Calculated properties

amorphous InGaZnO4 of low density (5.53 g/cm³), O atom (bonded to 1 Ga and 3 Zn; 3.57 Å from the defect) at an O vacancy holding one H (charge +1; as H on metal; the missing O was bonded to 1 In, 1 Ga and 1 Zn; nearest metals Zn at 1.9 Å, In at 2.1 Å, Ga at 2.7 Å, Zn at 3.4 Å and Zn at 3.4 Å)
functional: r²SCAN
remark: such values missed their lab check; a learned potential made the glass; includes a lasting rearrangement of the glass
nuclear quadrupole coupling constant C_Q of ¹⁷O: 1.88 MHz
electric field gradient asymmetry parameter: 0.43